First-principles data

DFT (r2SCAN) run on orthorhombic ordered Ba₀.₇₅Sr₀.₂₅Si (Pmm2) finished: spectral bandwidth of optical hyperbolicity = 0.00 eV, CIELAB chroma C*_ab = 6, perceptual lightness L* = 68, redness (a*) = 5, CIELAB b* = -3, minimum principal-axis plasma energy ħω_p,min = 0.82 eV
DFT (r2SCAN) run on ScCd2 (P6222) finished: spectral bandwidth of optical hyperbolicity = 0.00 eV, CIELAB chroma C*_ab = 6, perceptual lightness L* = 82, redness (a*) = 3, CIELAB b* = 6, minimum principal-axis plasma energy ħω_p,min = 3.11 eV
DFT (r2SCAN) run on rhombohedral hafnium carbide (Hf₈C₅) (R3̄m) finished: spectral bandwidth of optical hyperbolicity = 0.00 eV, CIELAB chroma C*_ab = 7, perceptual lightness L* = 72, redness (a*) = -3, CIELAB b* = 6, minimum principal-axis plasma energy ħω_p,min = 2.36 eV
DFT (r2SCAN) run on orthorhombic calcium palladium phosphide (CaPd₃P) (Aea2) finished: spectral bandwidth of optical hyperbolicity = 0.00 eV, CIELAB chroma C*_ab = 6, perceptual lightness L* = 74, redness (a*) = 2, CIELAB b* = 6, minimum principal-axis plasma energy ħω_p,min = 2.57 eV